Pt1 Se8 Sn2 Ti1 (P2/m, monoclinic)
functional: r2SCAN+rVV10
computed band gap: 0.3 eV

Ag1 Al1 Cd2 Se4 (Cm, monoclinic), uniaxial strain ∥ [100]: +1.5%
functional: HSE06
computed band gap: 1.2 eV

Al3 Bi3 In1 P1 (Pmm2, orthorhombic)
functional: r2SCAN
volume: 30 Å³/atom

C1 Co1 Fe2 Y1 (P4/mmm, tetragonal)
functional: HLE17
density of states within about 0.2 eV of the Fermi level: 0.951 states/eV per atom
spin polarisation near the Fermi level: -81.64 %
largest spin moment on one atom: 2.609 μB